DFT results

ZnCd2PbSe4 (Pm, no. 6), biaxial ε∥ = -2.4%, (001) plane by GGA-PBEsol -> minimum optical phonon frequency ω_min at the Γ point (imaginary modes negative) 17.92 1/cm